Computed values

Formula & Symmetry & Case & Method & Remark & Result \\
\hline
CaRh2GaGe (1 0 0) surface & I4mm, tetragonal & d_slab = 8.3 Å & r²SCAN & - & electron work function 4.15 eV \\
Sc3Pd12Sb & P4/mmm, tetragonal & neutral scandium antisite on the palladium site (Sc(Pd)) (site 4 of 5), relative to the pure elements, supercell of 32 atoms & GGA-PBEsol & - & formation energy E_f -0.17 eV \\
Zr3SiN & Cmcm, orthorhombic & - & PET-MAD-S 1.6 (machine-learned potential) & without LO-TO splitting & highest-frequency Γ mode without LO–TO splitting 518 cm^-1 \\
Ag7Cu2 (0001) surface & R-3, rhombohedral & d_slab = 13.6 Å & HSE & - & computed band gap 0.00 eV \\
Ta3Ru4Al & P4/mmm & Zn substituting for Al, 1 in 4 & r²SCAN & - & electronic DOS in a window of about ±0.4 eV centered on the Fermi energy 0.552 states/eV per atom \\
BeHgGeSe4 & I-4 & - & BLYP & - & computed largest spacing between adjacent energy levels near the Fermi level 0.872 eV; computed energy gap between occupied and unoccupied states 0.872 eV \\
CuInSiSe4 & I-4, tetragonal & boron substituting for silicon (B(Si)), site fraction 1/5 & SevenNet-0 (machine-learned potential) & - & energy of substitution 1.12 eV \\
YTl2InBr6 & R3 & - & HSE & - & computed largest spacing between adjacent energy levels near the Fermi level 3.727 eV; computed energy gap between occupied and unoccupied states 3.727 eV \\